Calculated properties

## bare Ir(111), surface Ir atom (bonded to 9 Ir, and to C of the adsorbate; 0.2 Å above the adsorbate-free surface's top heavy atom; one of 2 alike) beside intact adsorbed aniline, coverage 0.98 per nm²
r2SCAN+rVV10 results
shortest Ir–Ir bond: 2.70 Å
longest Ir-Ir bond distance: 2.80 Å
d(Ir–C_ads): 2.19 Å

## cyclo[C(C(C)(CH3))CHCHC(CO)CHCH]* → cyclo[C(C(C)(CH2))CHCHC(CO)CHCH]* + H* on Ru(10-11)
harmonic transition-state theory on rev-vdW-DF2 results
remark: this method missed its lab check on barriers
log₁₀ of the forward rate constant kf (s⁻¹) at 200 °C: 7.2
log₁₀ of the forward rate constant kf (s⁻¹) at 300 °C: 8.2
log₁₀ of the forward rate constant kf (s⁻¹) at 400 °C: 8.9
log10 of the reverse rate coefficient in s⁻¹ per surface site at 300 °C, for unit coverages of the reacting species: 4.6

## amorphous In-Ga-Zn oxide (In:Ga:Zn = 1:1:4), Zn atom (neighbours O at 1.91, 1.98, 2.29 and 2.30 Å; H at 1.78 Å; nearest metal Ga at 2.87 Å; 1.78 Å from the defect) at an O vacancy holding one H (charge 0; as H on metal; the missing O was bonded to 1 Ga and 2 Zn; nearest metals Ga at 1.8 Å, Zn at 1.9 Å, Zn at 2.1 Å, Zn at 3.2 Å and Zn at 3.2 Å)
LAK on r2SCAN geometries results
remark: a learned potential made the glass; this form is never the stable one in HSE06
s-projected atomic spin population (PAW sphere): 0.003 electrons
l = 1 projected spin population in the atom's PAW augmentation sphere: 0.008 electrons
d spin density integrated over the atom's PAW sphere: 0.005 electrons

## w-AlN, N(i), charge 0, spin 1/2, about Cs symmetry, nucleus: N with 1 N at 1.36 Å and 2 Al at 1.83 to 1.84 Å, part of the defect and with the most spin
r2SCAN on HSE06 geometries results
remark: in a test radical the isotropic part was over 25% off the all-electron value
¹⁴N isotropic hyperfine coupling constant: 37.3 MHz
dipolar hyperfine coupling T of ¹⁴N (A∥ = A_iso + 2T): 32.1 MHz

## C2H4(ads) → 2 CH2(ads) on Rh(211)
rev-vdW-DF2 results
remark: not checked against measurements
reaction energy E_rxn, non-interacting separate adsorbates: 0.31 eV

## amorphous In-Ga-O with In:Ga = 1:5, Ga atom (neighbours O at 1.82, 1.89 and 1.91 Å; nearest metal Ga at 2.89 Å; 1.87 Å from the defect) with the most spin in its sphere at an O vacancy (charge +1; the missing O was bonded to 4 Ga; nearest metals Ga at 1.9 Å, Ga at 2.1 Å, Ga at 2.4 Å, Ga at 2.4 Å and Ga at 3.2 Å)
HSE06 on r2SCAN geometries results
remark: a learned potential made the glass; this form is never the stable one in HSE06
s-projected atomic spin population (PAW sphere): 0.131 electrons
l = 1 projected spin population in the atom's PAW augmentation sphere: 0.113 electrons
d spin density integrated over the atom's PAW sphere: 0.011 electrons

## amorphous Ga-Zn-O with Ga:Zn = 2:1, Ga atom (bonded to 4 O; 4.00 Å from the defect) at an O vacancy holding two H (charge 0; as two H on metals; the missing O was bonded to 3 Ga; nearest metals Ga at 1.6 Å, Ga at 2.2 Å, Ga at 3.1 Å, Zn at 3.2 Å and Ga at 3.3 Å)
r2SCAN results
remark: not checked against measurements; a learned potential made the glass; with the core hole its sign may differ
initial-state Ga 1s binding energy relative to the average for gallium in the defect-free film: 0.61 eV
initial-state Ga 1s core-level binding energy shift relative to the same atom in the defect-free structure: -0.08 eV

## Ga2O3 (amorphous), O vacancy (charge +1; the missing O was bonded to 3 Ga; nearest metals Ga at 1.9 Å, Ga at 2.3 Å, Ga at 2.5 Å, Ga at 2.7 Å and Ga at 2.9 Å)
LAK on r2SCAN geometries results
remark: not checked against measurements; a learned potential made the glass; the structure isn't a minimum in HSE06; this form is never the stable one in HSE06
standard deviation of the complete electron paramagnetic resonance line shape from hyperfine coupling to indium, gallium and hydrogen nuclei: 119.8 mT
square root of the second central moment of the full EPR spectrum due to In, Ga and H hyperfine interactions without the nucleus contributing most: 6.1 mT
spin-density participation ratio normalised to a cell of about 180 atoms: 0.027

## HCN adsorbed on Al/Ni-terminated NiAl(110)
rev-vdW-DF2 results
remark: this method missed its lab check on binding energies
adsorption free energy in the harmonic approximation at 200 °C and 10 Pa: 0.00 eV
adsorption free energy in the harmonic approximation at 300 °C and 10 Pa: 0.26 eV
adsorption free energy in the harmonic approximation at 400 °C and 10 Pa: 0.51 eV

## gas-phase oxidative addition MoHCp(CO)2 + SiH4 → MoH2(SiH3)Cp(CO)2
ωB97M-V//ωB97X-D3(BJ) results
remark: this method missed its lab check on transition metals' reaction enthalpies; the bond is only partly broken in the product
enthalpy of reaction at 298 K: -142.1 kJ/mol
ΔG_rxn (100 °C, 1 bar): -84.5 kJ/mol
ΔG_rxn (200 °C, 1 bar): -69.0 kJ/mol
ΔG_rxn (300 °C, 1 bar): -53.8 kJ/mol
ΔG_rxn (400 °C, 1 bar): -38.8 kJ/mol

## gas-phase ion-pair formation e⁻ + InH3(OMe2) → InH2(OMe2)⁺ + H⁻ + e⁻
r2SCAN-D4//ωB97X-D3(BJ) results
remark: not checked against measurements
thermodynamic threshold (T = 0 K): 8.01 eV

## MgAg2Zn in No. 225
HSE06 results
remark: not checked against measurements
G/A (ballistic) across (001): 0.853 ×10¹⁵ S/m²
G/A (ballistic) across (110): 0.838 ×10¹⁵ S/m²
G/A (ballistic) across (111): 0.879 ×10¹⁵ S/m²
average Sharvin conductance per unit area over all plane orientations: 0.855 ×10¹⁵ S/m²

## low-k OSG Si-O scission by 2 HF (aqueous, cluster model Si(OSiH3)2(CH3)-OSiH3), direct reaction with 1 M pre-associated etchant without forming an adduct, 3 extra explicit solvent waters
B3LYP-D4/C-PCM results
remark: this method missed its lab check
increase in Gibbs energy at 25 °C across the pair of points setting the barrier in ωB97M-V: 89.7 kJ/mol

## cyclo[CH(SiI3)CHCHCHCH] adsorbed on Si-terminated TaSi2(10-12)
rev-vdW-DF2 results
shortest adsorbate-to-substrate C–Si bond distance: 1.93 Å
shortest adsorbate-to-substrate C–Ta bond distance: 2.55 Å
longest intra-adsorbate I-Si bond length: 2.47 Å
r(Si–C) within the adsorbate: 1.88 Å
longest intra-adsorbate C-C bond length: 1.56 Å

## amorphous InGaZnO4 of low density (5.53 g/cm³), Zn atom (bonded to 4 O; 3.61 Å from the defect) at interstitial H (charge +1; as a hydroxyl; nearest metals In at 2.6 Å, In at 2.6 Å, In at 2.7 Å, Ga at 2.8 Å and Ga at 2.8 Å)
LAK on r2SCAN geometries results
remark: such values missed their lab check; a learned potential made the glass; includes a lasting rearrangement of the glass
QCC C_Q for Zn-67: 32.3 MHz

## 180° ferroelectric domain wall lying in the (11-20) plane of wurtzite Al0.667Sc0.167Y0.167N, (11-20) armchair IDB, one 240-site random-alloy cell
r2SCAN on r2SCAN+rVV10 geometries results
remark: not checked against measurements
wall energy: 187 mJ/m²
mean barrier for sideways motion of the flat domain wall by one step: 139 mJ/m²

## an isolated pair of neutral Kr and Ba atoms, lowest electronic state found, relative to the separate atoms
scalar-relativistic MP2 results
remark: not checked against measurements
pair interaction energy at an interatomic distance of 0.4 Å: 5408.8 eV
pair interaction energy at an interatomic distance of 0.45 Å: 3848.2 eV
pair interaction energy at an interatomic distance of 0.5 Å: 2844.4 eV
pair interaction energy at an interatomic distance of 0.6 Å: 1660.0 eV
pair interaction energy at an interatomic distance of 0.7 Å: 993.6 eV
pair interaction energy at an interatomic distance of 0.8 Å: 607.1 eV

## tetragonal ZrO2, Y(Zr)
r2SCAN results
net atomic charge of Y from Bader analysis, defect charge state -1: 2.25 e

## H⁻ + TiO⁺ ion-pair channel of gas-phase Ti(O)H under electron impact
CCSD(T)//ωB97X-D3(BJ) results
remark: not checked against measurements; some of this molecule's thresholds have a large triples correction
thermodynamic threshold (T = 0 K): 8.67 eV

## Ta in No. 229, Ru(Ta)
r2SCAN results
Bader charge on Ru: -1.45 e
μ(Ru): 0.0 Bohr magnetons
relaxation volume ΔV_rel: -5.7 Å^3
d_min(Ru-Ta): 2.80 Å

## amorphous phase of Al2SiO5, reaction Si-O + HF → Si-F + H-O of one molecule with one Si-O bond, one typical bond, r = 1.63 Å, θ(Si–O–Si) = 170°, nearest neighbors of attacked Si: 4 O, of leaving O: 2 Si
r2SCAN+rVV10 results
remark: not checked against measurements; a learned potential made the glass; other bonds change too; the search is unsure in glasses with a metal
reactant complex energy with respect to the isolated molecule and the empty glass: -0.48 eV

## W(110)/a-HfO2/W(110), O atom (bonded to 1 W at 1.98 Å and 3 Hf at 2.16 to 2.55 Å; 2.2 Å into the amorphous HfO2 from the electrode's outer plane) in a stack
PBEsol ΔSCF on r2SCAN geometries results
remark: atoms' shifts narrowly missed their lab check; one small model of the interface; the stack has a lower, rebuilt form; the shift's zero is unsure by a few tenths of an eV
EB − ⟨EB⟩ for O 1s (average taken in amorphous HfO2, 3–5.5 Å from the metal): -0.03 eV
initial-state shift of the oxygen 1s binding energy from its average in the amorphous HfO2 at distances of 3 to 5.5 Å from the metal: 0.34 eV
final-state part of the O 1s CLS (vs. a-HfO2 mean, 3–5.5 Å from the metal): -0.37 eV

## Si(111) surface with each topmost Si atom bonded to one H atom, etch step (*Si)3Si• + COF2(g) → (*Si)3SiF + COF(g) (the dangling bond taking F from COF2), 1.15 nm² supercell
r2SCAN+rVV10 results
ZPE correction to Ea (adsorbed state → TS): -0.08 eV
ΔZPE (separated reactants → TS): -0.07 eV
ΔZPE_ads (before reaction): 0.01 eV
vibrational zero-point energy of the separated products relative to that of the separated reactants: -0.08 eV

## O(2×1)/Mo(110) with threefold-hollow adsorption at θ_O = 0.5, surface Mo atom (bonded to H, 2 O and 10 Mo; 1.1 Å below the adsorbate-free surface's top heavy atom) beside reacted B2H6 (split into B2H5 (on Mo and O) and H (on Mo)), adsorbed at a surface density of 0.89 × 10¹⁴ per cm²
r2SCAN+rVV10 results
remark: other products may be lower
d_Mo-H: 2.03 Å
shortest Mo–O bond: 2.04 Å
largest bonded Mo–O distance: 2.05 Å
shortest Mo–Mo bond: 2.60 Å
longest Mo-Mo bond distance: 3.24 Å

## the gas-phase ion-pair formation e⁻ + MoO(acac) → MoO⁺ + acac⁻ + e⁻, acac: acetylacetonato
ωB97M-V//ωB97X-D3(BJ) results
remark: not checked against measurements; a ground state's spin is unsure
thermodynamic threshold (T = 0 K): 9.92 eV

## a-HfO2 (6.7 OH/nm²), reaction [C3H7O]* + HfCp(NMe2)3 → NMe2* + [C3H7O]Hf(C5H5)(NMe2)2 (HfCp(NMe2)3 = (cyclopentadienyl)tris(dimethylamido)hafnium) at a full inhibitor layer of isopropanol (bound by iPrOH + OH* → C3H7O* + H2O; 5.0 per nm²), less one molecule per cell,, 1.19 nm² surface unit cell
rev-vdW-DF2//r2SCAN+rVV10 results
remark: not checked against measurements; from a constrained structure, not a true saddle; one patch of a glass that a learned potential made
transition-state level, with the zero of energy at the separated reactants: 3.75 eV
ETS − EIS, with the adsorbed state as initial state (IS): 4.38 eV

## perovskite SrTiO3 supercell of 8 formula units with 1 Ti replaced by Al and 1 H added interstitially, most stable configuration found, fully relaxed, P1 symmetry, pseudocubic a ≤ b ≤ c
PBEsol on r2SCAN+rVV10 geometries results
remark: not checked against measurements
average Born effective charge of H along the a axis: 0.64 e
mean H BEC along b: 0.81 e
average c-axis Born charge of hydrogen: 0.37 e

## an adatom of Bi on free-standing monolayer 2H-MoS2
HSE06 results
remark: lacks dispersion, which matters here; such sites, shapes and spins missed their lab check
minimum Bi–S distance for defect charge 0: 3.79 Å
vertical distance of Bi above the outermost atomic plane, charge 0: 3.32 Å
q_Bader(Bi), charge state 0: 0.09 e

## unsupported (10-10) slab of corundum-type α-Al2O3 (space group R-3c) containing 12 cation layers, hkl in the 4.8 × 4.8 × 13.0 Å cell setting, 6 HF/62 Å² adsorbed on each face
r2SCAN+rVV10 results
remark: not checked against measurements
in-plane surface stress τ in the direction of the 4.75 Å cell vector (positive in tension): -0.03 N/m
surface stress τ transverse to the 4.75 Å unit-cell edge (τ > 0 tensile): -2.61 N/m
magnitude of the surface stress fxy (x along the 4.75 Å cell edge): 0.00 N/m

## dissociation of adsorbed SiClF2 into SiClF* and F* on Si-terminated C54 TiSi2(111)
RPBE//rev-vdW-DF2 results
remark: not checked against measurements
reaction energy E_rxn, non-interacting separate adsorbates: 0.30 eV

## interstitial H in amorphous In-Ga-Zn oxide (In:Ga:Zn = 3:1:2), charge +1, as a hydroxyl whose O is bonded to In at 2.11 Å, In at 2.14 Å, with the next O 1.72 Å from H
r2SCAN results
remark: a learned potential made the glass; this method's wavenumbers just missed their lab check
ω(O-H), harmonic stretch: 3270 cm^-1
d(O–H): 0.988 Å
Bader charge of H: 0.60 e

## gas-phase ion-pair formation e⁻ + MnCpF → MnF⁺ + Cp⁻ + e⁻
PBE0-D3(BJ)//ωB97X-D3(BJ) results
remark: not checked against measurements
thermodynamic threshold (T = 0 K): 9.50 eV